hybrid DFT (HSE06) predicts that Mo on the Hf site (Mo(Hf)) in monoclinic hafnia (charge -1, spin 3/2, about C1 symmetry, nucleus: Hf with 7 O at 2.05 to 2.24 Å, 3.16 Å from the atom with the most spin) (remark: hardly checked against measurements for such a metal; the isotropic part lacks core polarization) has an A_iso(¹⁷⁷Hf) of 7.57 MHz and an axial part (A∥ − A_iso)/2 of the ¹⁷⁷Hf hyperfine tensor of -0.17 MHz.